Calculated properties

## RhSi in Pnma, jump of one host Si atom into a neighboring Si vacancy, 2.66 Å jump with fractional vector -0.37, -0.5, 0.11
RPBE + a wind-force scattering model results
remark: the same calculation in r2SCAN missed its lab check; may be far off, as the crystal has few carriers; its sign is often wrong in transition metals
electromigration wind-force coefficient K, Z*_wind × ρ, with j parallel to the jump vector (negative = force in the direction of electron flow): -237 micro-ohm cm

## molybdenum in Im-3m, cubic, exchange of a solute Cu atom with a neighboring Mo vacancy, hop length 2.73 Å, hop vector (0.5, 0.5, 0.5) in units of the lattice vectors a, b, c
LAK + a wind-force scattering model results
remark: the same calculation in r2SCAN missed its lab check; its sign is often wrong in transition metals
electromigration wind-force coefficient K, Z*_wind × ρ, with j parallel to the jump vector (negative = force in the direction of electron flow): -56 micro-ohm cm

## silver in Fm-3m, cubic, exchange of a solute Sn atom with a neighboring Ag vacancy, hop length 2.9 Å, hop vector (0, 0.5, 0.5) in units of the lattice vectors a, b, c
RPBE + a wind-force scattering model results
remark: the same calculation in r2SCAN missed its lab check
electromigration wind-force coefficient K, Z*_wind × ρ, with j parallel to the jump vector (negative = force in the direction of electron flow): -461 micro-ohm cm

## scandium trialuminide in Pm-3m, cubic, hop of a host Sc atom into an adjacent Sc vacancy, hop length 4.09 Å, hop vector (1, 0, 0) in units of the lattice vectors a, b, c
RPBE + a wind-force scattering model results
remark: the same calculation in r2SCAN missed its lab check; may depend on the cell's size; another atom leaves its site on the way; its sign is often wrong in transition metals
electromigration wind-force coefficient K, Z*_wind × ρ, with j parallel to the jump vector (negative = force in the direction of electron flow): -293 micro-ohm cm

## copper in Fm-3m, cubic, exchange of a solute V atom with a neighboring Cu vacancy, hop length 2.53 Å, hop vector (0, 0.5, 0.5) in units of the lattice vectors a, b, c
RPBE + a wind-force scattering model results
remark: the same calculation in r2SCAN missed its lab check; the functionals differ widely; not relaxed in its magnetic state
electromigration wind-force coefficient K, Z*_wind × ρ, with j parallel to the jump vector (negative = force in the direction of electron flow): -534 micro-ohm cm

## Al8Mo3 in C2/m, jump of one host Al atom into a neighboring Al vacancy, 2.68 Å jump with fractional vector -0.05, -0.5, 0.18, from the 4i Al site whose nearest neighbor is Al at 2.68 Å to the 4i Al site whose nearest neighbor is Al at 2.68 Å, cell with β = 101°
PBEsol + a wind-force scattering model results
remark: the same calculation in r2SCAN missed its lab check; the scattering model may not suit this case; may be far off, as the crystal has few carriers; the calculated sign isn't robust; its sign is often wrong in transition metals
electromigration wind-force coefficient K, Z*_wind × ρ, with j parallel to the jump vector (negative = force in the direction of electron flow): -165 micro-ohm cm

## gold in Fm-3m, cubic, exchange of a solute Ag atom with a neighboring Au vacancy, hop length 2.92 Å, hop vector (0, 0.5, 0.5) in units of the lattice vectors a, b, c
PBEsol + a wind-force scattering model results
remark: the same calculation in r2SCAN missed its lab check; the calculated sign isn't robust
electromigration wind-force coefficient K, Z*_wind × ρ, with j parallel to the jump vector (negative = force in the direction of electron flow): -17 micro-ohm cm

## hafnium monosilicide in Pnma, orthorhombic, hop of a host Si atom into an adjacent Si vacancy, hop length 3.77 Å, hop vector (0, 1, 0) in units of the lattice vectors a, b, c
RPBE + a wind-force scattering model results
remark: the same calculation in r2SCAN missed its lab check; its sign is often wrong in transition metals
electromigration wind-force coefficient K, Z*_wind × ρ, with j parallel to the jump vector (negative = force in the direction of electron flow): 270 micro-ohm cm

## aluminum in Fm-3m, cubic, exchange of a solute Sb atom with a neighboring Al vacancy, hop length 2.83 Å, hop vector (0, 0.5, 0.5) in units of the lattice vectors a, b, c
PBEsol + a wind-force scattering model results
remark: the same calculation in r2SCAN missed its lab check
electromigration wind-force coefficient K, Z*_wind × ρ, with j parallel to the jump vector (negative = force in the direction of electron flow): -306 micro-ohm cm

## tungsten in Im-3m, cubic, exchange of a solute Nb atom with a neighboring W vacancy, hop length 2.74 Å, hop vector (0.5, 0.5, 0.5) in units of the lattice vectors a, b, c
PBEsol + a wind-force scattering model results
remark: the same calculation in r2SCAN missed its lab check; the calculated sign isn't robust; its sign is often wrong in transition metals
electromigration wind-force coefficient K, Z*_wind × ρ, with j parallel to the jump vector (negative = force in the direction of electron flow): 55 micro-ohm cm

## Rh2Si in Pnma, jump of one host Rh atom into a neighboring Rh vacancy, 2.81 Å jump with fractional vector 0.32, -0.5, 0.14, from the 4c Rh site whose nearest neighbor is Si at 2.39 Å to an equivalent one
r2SCAN + a wind-force scattering model results
remark: this method missed its lab check; its sign is often wrong in transition metals
electromigration wind-force coefficient K, Z*_wind × ρ, with j parallel to the jump vector (negative = force in the direction of electron flow): -176 micro-ohm cm
electromigration wind-force coefficient K, Z*_wind × ρ, with j ∥ a (negative = force in the direction of electron flow): 57 micro-ohm cm
electron-wind coefficient K = Z*_wind ρ for current along b (negative for a push along the electron flow): -332 micro-ohm cm

## lithium aluminide in Fd-3m, cubic, hop of a host Li atom into an adjacent Li vacancy, hop length 2.75 Å, hop vector (-0.25, 0.25, 0.25) in units of the lattice vectors a, b, c
RPBE + a wind-force scattering model results
remark: the same calculation in r2SCAN missed its lab check; may be far off, as the crystal has few carriers; the calculated sign isn't robust
electromigration wind-force coefficient K, Z*_wind × ρ, with j parallel to the jump vector (negative = force in the direction of electron flow): -33 micro-ohm cm

## Pd2Al3 in P-3m1, trigonal, hop of a host Pd atom into an adjacent Pd vacancy, hop length 4.22 Å, hop vector (1, 1, 0) in units of the lattice vectors a, b, c
LAK + a wind-force scattering model results
remark: the same calculation in r2SCAN missed its lab check; its sign is often wrong in transition metals; the jump passes through an intermediate minimum
electromigration wind-force coefficient K, Z*_wind × ρ, with j parallel to the jump vector (negative = force in the direction of electron flow): -269 micro-ohm cm

## titanium monosilicide in Pnma, orthorhombic, hop of a host Si atom into an adjacent Si vacancy, hop length 3.42 Å, hop vector (0.5, 0, -0.21) in units of the lattice vectors a, b, c
r2SCAN + a wind-force scattering model results
remark: this method missed its lab check; may be far off, as the crystal has few carriers; its sign is often wrong in transition metals
electromigration wind-force coefficient K, Z*_wind × ρ, with j parallel to the jump vector (negative = force in the direction of electron flow): 93 micro-ohm cm
electromigration wind-force coefficient K, Z*_wind × ρ, with j ∥ a (negative = force in the direction of electron flow): 60 micro-ohm cm

## PtAl in P2_13, cubic, hop of a host Al atom into an adjacent Al vacancy, hop length 3.02 Å, hop vector (-0.19, 0.31, 0.5) in units of the lattice vectors a, b, c
LAK + a wind-force scattering model results
remark: the same calculation in r2SCAN missed its lab check; its sign is often wrong in transition metals
electromigration wind-force coefficient K, Z*_wind × ρ, with j parallel to the jump vector (negative = force in the direction of electron flow): -44 micro-ohm cm

## AuAl in P21/m, jump of one host Au atom into a neighboring Au vacancy, 3.43 Å jump with fractional vector 0, -1, 0, from the 2e Au site whose nearest neighbor is Al at 2.61 Å to an equivalent one, cell with β = 92°
PBEsol + a wind-force scattering model results
remark: the same calculation in r2SCAN missed its lab check; may depend on the cell's size
electromigration wind-force coefficient K, Z*_wind × ρ, with j parallel to the jump vector (negative = force in the direction of electron flow): -143 micro-ohm cm